Simulation summary

DFT-r2SCAN gives Cl_P in zinc blende BP in F-43m, #216 a Bader charge of the Cl atom (defect charge +2) of -0.54 e, a Bader charge of the Cl atom (defect charge +1) of -0.56 e and a Bader charge of the Cl atom (defect charge 0) of -0.56 e.

r2SCAN+rVV10 predicts that H/a-Al2O3 (bare surface) (coverage 0.90 per nm²) (remark: a self-trapped state could be lower; the gap nearly closes, so it's sensitive to the cell and method; one small patch, and a learned potential made the glass) has a shortest bond from adsorbate H to surface O of 0.96 Å.

one-shot HSE06 on r2SCAN+rVV10 orbitals and geometries predicts that a freestanding (010)-oriented monoclinic HfO2 (P21/c) thin film with a thickness of 6 cation layers (at -3% biaxial strain, bare) (remark: this method missed its lab check; the k-mesh can miss a band edge) has an ionisation energy (from the bulk band edge, mean of both faces) of 9.20 eV.

CCSD(T)//PBE0-D3(BJ) gives the gas-phase reaction Te(tBu)2 + HF → Te(tBu)F + isobutane (remark: not checked against measurements; the barrier from the reactants' complex may be much higher) an activation enthalpy at 298 K (one step, from separated reactants) of 213.0 kJ/mol.

harmonic transition-state theory on optB88-vdW//rev-vdW-DF2 predicts that the reaction Ru(C6H6)(chd)* + O* → Ru(chd)* + cyclo[CH(O)CHCHCHCHCH]* on Ru(10-15) (chd: 1,3-cyclohexadiene) (remark: the same calculation in rev-vdW-DF2 missed its lab check on barriers; an earlier saddle may be higher) has a log10 of the forward rate constant in s⁻¹ (200 °C, per site at unit coverages) of -9.2, a log10 of the forward rate constant in s⁻¹ (300 °C, per site at unit coverages) of -5.3, a log10 of the forward rate constant in s⁻¹ (400 °C, per site at unit coverages) of -2.5 and a log10 of the backward rate constant in s⁻¹ (300 °C, per site at unit coverages) of -9.9.

ωB97M-V/C-PCM//B3LYP-D4 gives HF-mediated Ge–Si bond scission in the SiGe model cluster GeH(OH)2-SiH3 in water (3 further explicit waters, etchant at 1 mol/L, associative path) (remark: this method missed its lab check) a Gibbs energy of the reactant complex relative to the separated reactants (25 °C) of 15.6 kJ/mol, a Gibbs energy of the first intermediate relative to the separated reactants (adduct, 25 °C) of 59.8 kJ/mol, a Gibbs energy of the second transition state relative to the separated reactants (Ge-Si breaks, 25 °C) of 166.9 kJ/mol, a Gibbs energy of the second intermediate relative to the separated reactants (with the bond broken and a new group on the center, 25 °C) of 163.2 kJ/mol and a Gibbs energy of the product complex relative to the separated reactants (25 °C) of -17.0 kJ/mol.

DLPNO-CCSD(T)/CBS//B3LYP-D4 plus ωB97M-V/SMD solvation predicts that the aqueous cleavage of the Ge-Si bond of GeH2(SiH3)-SiH3 (a cluster model of SiGe) by water (3 further explicit waters, in pure water, an alternative to the lowest path found, direct path with no adduct) (remark: this method missed its lab check; ωB97M-V's barriers for Ge and SiGe are far above those from measured etch rates) has a Gibbs energy barrier at 25 °C (largest rise from the reactants or any minimum reached first) of 217.6 kJ/mol.

DFT-HSE06 gives wurtzite Al0.75Sc0.25N with B on 8.33% of the cation sites (stress-free, one quasi-random Al32Sc12B4N48 cell, single domain) (remark: the same calculation in r2SCAN+rVV10 missed its lab check) a piezoelectric constant d33 of 14.6 pm/V, a piezoelectric constant d31 of -5.4 pm/V, a piezoelectric constant d15 of -2.5 pm/V and a piezoelectric constant d33,f of a clamped film (along c) of 9.18 pm/V.

transition-state theory on rev-vdW-DF2//r2SCAN+rVV10 gives the etch step *ZnF + HF(g) → *ZnF-F + H (on 1 O) (HF splitting its H-F bond) on fluorinated wurtzite ZnO(0001), with 5.6 bridging F per nm² (at a site with one O that starts bonded to Zn at 1.93, Zn at 1.93, Zn at 1.93 and Zn at 1.98 Å, 1.08 nm² cell) (remark: not checked against measurements; a barrierless path may exist; the polar slab has an unscreened field) a log10 of the rate of crossing the barrier in s⁻¹ (from the gas at 1 Torr, per free site, 250 °C) of -0.5, a log10 of the rate of crossing the barrier in s⁻¹ (from the gas at 1 Torr, per free site, 600 °C) of 0.9, a log10 of the rate constant of crossing the barrier in s⁻¹ (from the adsorbed state, 25 °C) of -7.7, a log10 of the rate constant of crossing the barrier in s⁻¹ (from the adsorbed state, 250 °C) of 1.2 and a log10 of the rate constant of crossing the barrier in s⁻¹ (from the adsorbed state, 600 °C) of 6.0.

DFT-r2SCAN predicts that missing O atom with H added, near the boundary of amorphous SiO2 on amorphous InGaZnO4 (0.3 Å into the amorphous SiO2 from interface 1) (remark: one site in one model; a nearby site is lower; a lower state of another sort isn't counted; the passivant doesn't stay bonded at the defect; its depth differs with its charge; not checked against measurements) has a binding energy (positive if bound) relative to a free H atom (Fermi level at the VBM of amorphous InGaZnO4) of 4.22 eV and a binding energy (positive if bound) relative to a free H atom (Fermi level at mid-gap of amorphous InGaZnO4) of 3.46 eV.

scalar-relativistic r2SCAN gives an isolated V⁰–As⁰ atom pair (lowest electronic state found) an energy of the next electron configuration found above the lowest (0.9 Å apart) of 0.81 eV, an energy of the next electron configuration found above the lowest (1 Å apart) of 0.27 eV, an energy of the next electron configuration found above the lowest (1.1 Å apart) of 0.22 eV, an energy of the next electron configuration found above the lowest (1.2 Å apart) of 0.62 eV, an energy of the next electron configuration found above the lowest (1.4 Å apart) of 0.67 eV and an energy of the next electron configuration found above the lowest (1.5 Å apart) of 0.20 eV.

r2SCAN+rVV10 gives HBr on clean Cu(100) (coverage 0.99 per nm², intact) (remark: at best metastable, as a reacted form is lower in r2SCAN+rVV10) a shortest bond from adsorbate Br to surface Cu of 3.11 Å and a largest change in Br-H bond length on adsorption of 0.021 Å.

LAK on r2SCAN geometries predicts that an O atom (neighbours Ga at 1.80 Å (which has 3 O), Zn at 1.97 Å (4 O), In at 2.05 Å (5 O); 2.92 Å from the defect) at an O vacancy (charge +1; the missing O was bonded to 1 In, 1 Ga and 2 Zn; nearest metals Ga at 1.7 Å, Zn at 2.1 Å, Zn at 2.2 Å, In at 2.4 Å and Zn at 3.5 Å) in amorphous InGaZnO_x (In/Ga/Zn molar ratio 4/2/3) (remark: not checked against measurements; a learned potential made the glass; this form is never the stable one in HSE06) has an isotropic ¹⁷O hyperfine coupling of -45.4 MHz, a principal ¹⁷O hyperfine value (smallest in size) of -35.6 MHz, a principal ¹⁷O hyperfine value (middle in size) of -36.1 MHz and a principal ¹⁷O hyperfine value (largest in size) of -64.5 MHz.

RPBE-D3//r2SCAN+rVV10 predicts that atomic N adsorbed on α-quartz SiO2(0001) with 9.7 geminal silanols per nm² (coverage 0.70 per nm²) (remark: the same calculation in r2SCAN+rVV10 missed its lab check; at best metastable, as a reacted form is lower in r2SCAN+rVV10) has an adsorption energy (negative if bound) of -0.08 eV and an adsorption energy (against half a free N2 molecule) of 4.98 eV.

DFT-PBEsol predicts that randomly distributed substitutional Mo on Si sites in MoSi2 in I4/mmm, #139 (3.2 per 100 lattice sites, or 5% of the Si sites) (remark: run without spin, though such a defect may be magnetic) has a density of states at the Fermi level of 0.24 states/(eV atom).

ωB97M-V//ωB97X-D3(BJ) gives the gas-phase dissociation HfCl(OMe)3⁺ → HfCl(OMe)2 + OCH3⁺ (rearranged) (remark: not checked against measurements) a dissociation energy at 0 K of 2.75 eV.

transition-state theory on rev-vdW-DF2//r2SCAN+rVV10 predicts that the reaction [S]* + SiH(NMe2)3 → NMe2* + [S]SiH(NMe2)2* (SiH(NMe2)3 = tris(dimethylamino)silane) at a full inhibitor layer of butanethiol (bound by BuSH → C4H9* + S* + ½ H2; 2.7 per nm²) on clean (110) surface of tungsten (1.48 nm² cell, gas at 10 Pa) (remark: not checked against measurements; an unconfirmed saddle; the product can fall back, so it assumes a further step that takes 1 s; the separated products may be too high; with estimated vibrations) has a log10 of the net rate per site in s⁻¹, ignoring competing reactions (150 °C) of -31.0, a log10 of the net rate per site in s⁻¹, ignoring competing reactions (250 °C) of -27.3 and a log10 of the net rate per site in s⁻¹, ignoring competing reactions (350 °C) of -25.6.

HSE06 on r2SCAN+rVV10 geometries gives HfO2 (Pbcn, No. 60) with Sn substituting on 3.12% of the cation sites plus uncompensated vacancies on 1.56% of the O sublattice (stress-free, one quasi-random Hf31SnO63 cell) (remark: not checked against measurements) an energy relative to the polar Pca21 phase of -0.5 meV per formula unit.

DFT-r2SCAN predicts that an O atom (bonded to 2 In, 1 Ga and 1 Zn; 3.93 Å from the defect) at interstitial H (charge -1; as a hydroxyl; nearest metals Ga at 2.4 Å, Ga at 2.4 Å, Zn at 2.6 Å, Zn at 3.1 Å and Zn at 3.1 Å) in amorphous InGaZnO4 (remark: not checked against measurements; a learned potential made the glass; metals trap two of the electrons, and in HSE06 such forms are almost never as stable as charge +1; includes a lasting rearrangement of the glass; without the cell's charged background, about 0.2 eV higher per unit of positive charge; with the core hole its sign may differ) has an initial-state O 1s binding-energy shift (relative to its element's mean in the defect-free film) of 0.10 eV and an initial-state O 1s binding-energy shift (relative to the same atom without the defect) of -0.06 eV.

HSE06+rVV10 on r2SCAN+rVV10 geometries gives Ag adatom on a free-standing 1H-MoS2 monolayer with a nearest-neighbour S divacancy in the top layer (remark: the same calculation in r2SCAN+rVV10 missed its lab check) a binding energy (at its deepest site, against the free atom, positive if bound) of 2.70 eV, an energy relative to the free atom (at the transition state for passing through) of 2.74 eV, an energy relative to an adatom on the pristine sheet (at its deepest site) of -1.98 eV and an energy relative to an adatom on the pristine sheet (at the transition state for passing through) of 3.46 eV.

harmonic transition-state theory on rev-vdW-DF2 gives the reaction CH3CHCH* → CH3CCH* + H* on Co/Si-terminated CoSi(100) (remark: this method missed its lab check on barriers; a much lower path may exist) a log10 of the forward rate constant in s⁻¹ (200 °C) of 0.1, a log10 of the forward rate constant in s⁻¹ (300 °C) of 2.4, a log10 of the forward rate constant in s⁻¹ (400 °C) of 4.0 and a log10 of the backward rate constant in s⁻¹ (300 °C, per site at unit coverages) of 8.1.

RPBE predicts that the C11b WSi2 (1 0 11)[010] symmetric tilt grain boundary (remark: not checked against measurements) has a grain boundary energy of 2.067 J/m².

r2SCAN+rVV10//rev-vdW-DF2 gives Rh(Me-amd)(CO)2 adsorbed on Al/Rh-terminated RhAl(110) (Me-amd: N,N'-dimethylacetamidinate) (remark: the same calculation in rev-vdW-DF2 missed its lab check on binding energies) a harmonic free energy of adsorption at 10 Pa (200 °C) of -1.82 eV, a harmonic free energy of adsorption at 10 Pa (300 °C) of -1.50 eV and a harmonic free energy of adsorption at 10 Pa (400 °C) of -1.17 eV.

DFT-r2SCAN gives F_i in anosovite-type Ta3N5 (remark: the guest may have taken a host atom's site) a distance from the F atom to its nearest neighbour, Ta (charge +3) of 2.14 Å.

r2SCAN+rVV10 predicts that the reaction H* + H* → H2(g) (recombinative desorption) at the two atoms of one dimer (Ge-H and Ge-H) on H-covered Si(001)-2×1, with its top three layers of Ge (2.36 nm² cell) (remark: not checked against measurements; other bonds change too; the surface rearranged as it relaxed) has a reaction energy (to the separated products) of 1.40 eV, a reaction energy (to the adsorbed products, before desorption) of 1.34 eV and a desorption energy of the gaseous product of 0.06 eV.

r2SCAN+rVV10 gives the reaction Cl* + H* → HCl(g) (recombinative desorption) at the two atoms of one dimer (Ge-Cl and Ge-H) on otherwise clean Ge(001)-2×1 under −1.5% in-plane strain (2.48 nm² cell) (remark: this method missed its lab check on barriers) an activation barrier of 1.64 eV, a reverse barrier (from the adsorbed products) of 0.03 eV and an overall barrier (largest rise from any state to a later one, desorption included) of 1.93 eV.

r2SCAN+rVV10//rev-vdW-DF2 gives the reaction Me-amd* + HCOOH* → HMe-amd* + HCOO* on Ir(111) (HMe-amd: N,N'-dimethylacetamidine, Me-amd: N,N'-dimethylacetamidinate) (remark: not checked against measurements) a reaction energy (each species adsorbed separately) of -0.61 eV.

HSE06-D3(BJ)//r2SCAN+rVV10 gives the reaction MoO2Cl2 → MoO2Cl* + Cl* (dissociative adsorption) on GaAs(110) clean surface (1.35 nm² cell) (remark: not checked against measurements) an adsorption energy before reaction (negative if bound) of -1.60 eV and a reaction energy (from the separated reactants to the product) of -1.99 eV.

B3LYP-D4/C-PCM with 12 explicit outer waters gives [TiCl3(H2O)3]⁺(aq) (octahedral, singlet) a mean bond length from Ti to Cl of 2.287 Å, a mean bond length from Ti to water of 2.043 Å, a number of hydrogen bonds donated to the outer waters of 6 and a number of hydrogen bonds accepted from the outer waters of 1.

HSE06-D3(BJ)//r2SCAN+rVV10 with a CCSD(T) cluster correction predicts that the etch step (*Ge)SiF3 → *GeF + SiF2(g) (SiF2 leaving; once the site has reacted with 2 F2; Ge in place of two of the site's Si neighbours) on mono-F-terminated Si(100)-(2×1) (one F bonded to each dimer atom) (1.18 nm² cell) (remark: r2SCAN+rVV10 missed its lab check on desorption; other bonds change too) has a reaction energy (to the separated products) of 3.34 eV.

r2SCAN on HSE06 geometries gives the H_i-B_Si associate in 4H-SiC (4H polytype, charge -1, spin 1/2, on the hexagonal site of Si, about C3v symmetry) a net spin on all the B atoms of 0.34 electrons, a net spin on all the C atoms of 0.24 electrons, a net spin on all the H atoms of 0.03 electrons and a net spin on all the Si atoms of 0.39 electrons.

r2SCAN+rVV10 gives a single Fe atom on freestanding graphene with a double vacancy (remark: this method missed its lab check) a binding energy (at its deepest site, against the free atom, positive if bound) of 6.20 eV, an energy relative to bulk Fe (at its deepest site) of -1.32 eV and an energy relative to an adatom on the pristine sheet (at its deepest site) of -5.54 eV.